First-principles data

| crystal | space group | system | method | remark | result | experiment |
|---|---|---|---|---|---|---|
| trigonal InBNP | No. 156 | - | r²SCAN | - | average volume per atom 13.9 A^3/atom | - |
| orthorhombic magnesium zinc oxide (Mg5ZnO6) | No. 38 | neutral v(Zn), relative to the pure elements, supercell of 48 atoms | revPBE+D3(BJ) | doubtful: it includes the strain energy of another functional's geometry | E_f 5.57 eV | - |
| monoclinic Ge2SiN4(0 1 0) slab | No. 11 | d_slab = 6.0 Å | PBEsol | - | mean distance to the closest neighbouring atom 1.737 Å; slab thickness d between the centres of the outermost atoms 5.128 Å; shortest interatomic distance 1.634 Å | - |
| orthorhombic ordered Ba0.5Ca0.5Al2 | No. 47 | neutral Al(i), relative to the pure elements, supercell of 24 atoms | PET-MAD-S 1.6 (machine-learned potential) | - | E_f 0.60 eV | - |
| wurtzite AlP | P63mc | (10-10) surface, 16.7 Å film | MACE-MPA-0 (machine-learned potential) | - | specific surface energy 0.78 J m-2 | - |
| monoclinic ordered W0.6Mo0.4Si2 | No. 12 | neutral v(Mo), 30-site supercell | PBEsol | doubtful: the average over energy may be far from the value at the Fermi level itself, and can even change the other way | DOS near EF (about ±0.4 eV) 0.159 states/eV per atom | - |
| cubic osmium selenide (OsSe2) | No. 205 | neutral v(Se), in the osmium-rich limit, using a cell of 24 atoms | PBEsol | - | E_f 4.21 eV | - |
| rhombohedral lithium zirconium tungsten oxide (Li2ZrWO6) | No. 146 | N(O) (site 1 of 2), doped with 8.33% nitrogen | PBE | - | total spin magnetic moment of the cell 0.997 Bohr magnetons; maximum local spin moment 0.471 Bohr magnetons | - |
| baddeleyite-type TiO2(0 0 1) slab | - | d_slab = 5.0 Å | HSE06+D3(BJ)-ATM | - | conduction band minimum below the vacuum level 4.14 eV | TiO2 (phase not stated): electron affinity = 4.1 eV (from conduction band minimum versus vacuum) |
| In2Ga4SeS5 | - | sheet | HSE06 | - | theoretical largest energy gap near the Fermi level 2.766 eV; theoretical E_LUMO − E_HOMO 2.766 eV | - |
| monoclinic ordered ZnSn0.5Ge0.5N2 | No. 7 | C(N) (site 3 of 4), doped with 12.5% carbon | r²SCAN | - | theoretical largest energy gap near the Fermi level 0.595 eV; theoretical E_LUMO − E_HOMO 0.038 eV | - |
| tetragonal strontium titanium tin oxide (Sr2TiSnO6) | No. 87 | (1 0 0) surface plane, d_slab = 8.5 Å | r²SCAN | - | IP 6.45 eV | - |
| gallium phosphide (GaP) | - | slab model of the (110) surface, ≈10-Å-thick layer | HSE06@PBE | - | IP 5.75 eV | - |
| Cu2ZnSnS4 | I-4 | Cd substituting for Cu (site 2 of 2), 1 in 8 | LDA | doubtful: it includes the strain energy of another functional's geometry | substitution energy E_sub 0.24 eV | - |
| monoclinic ordered InTe0.5Se0.5 | No. 8 | - | PBEsol+D3 | doubtful: the gap is so narrow that the bands may be crossed or inverted | theoretical bandgap energy 0.13 eV | - |
| monoclinic beryllium mercury zinc telluride (BeHgZnTe3) | No. 8 | (0 1 0) surface plane, d_slab = 8.5 Å | HSE06@PBE | - | conduction band minimum below the vacuum level 3.27 eV | - |